At the the study of doping limits (r2SCAN, against HSE06's band edges) level, ZnAlAsS [Pmn21] shows a p-type Fermi-level pinning energy above the valence-band maximum of 0.31 eV, an n-type Fermi-level pinning position below the conduction band edge of 0.80 eV and a higher of the two doping limits, each measured into the gap from its band edge of 0.80 eV.
According to the study of doping limits (r2SCAN, against HSE06's band edges), Ba2GaGeP [P21/m] has a p-type Fermi-level pinning energy above the valence-band maximum of -0.13 eV and an n-type Fermi-level pinning position below the conduction band edge of -0.49 eV.